DFT results

Calculations on a free-standing 2D crystal of Ge<sub>2</sub>PbC<sub>3</sub> with PBEsol (remark: doubtful) yield a work function of 4.20 eV.

With PBEsol, we obtain for a free-standing 2D crystal of TaSnSe<sub>4</sub> a work function of 5.26 eV.

With LDA, we obtain for a free-standing 2D crystal of SiTe<sub>2</sub> (remark: doubtful) a work function of 4.97 eV.

Calculations on a sheet of Zr2Sn2SSe7 (+1.2% uniaxial strain in its plane, at right angles to a shortest lattice vector) with WC yield a work function of 5.88 eV.

With PBE, we obtain for a free-standing 2D crystal of Fe<sub>2</sub>SbPSe<sub>6</sub> (remark: doubtful) a work function of 4.90 eV.

Calculations on a free-standing 2D crystal of GeBiSbS<sub>4</sub> (uniaxial strain ε<sub>yy</sub> = +4%, y in-plane and ⊥ shortest lattice vector) with vdW-DF (remark: doubtful) yield a work function of 6.35 eV.

Calculations on a sheet of WHfS4 (on the lattice of WMoS4) with PBE yield a work function of 5.86 eV.

With r2SCAN, we obtain for a free-standing 2D crystal of LuNbSe<sub>6</sub> (remark: doubtful) a work function of 5.70 eV.